formula, case, functional, shortest O-Cl distance [Å], Cl-O-Cl angle [degrees]
gaseous Cl2O⁻, "doublet, much stretched, anion of: dichlorine monoxide", ωB97X-D3(BJ), 1.636, 109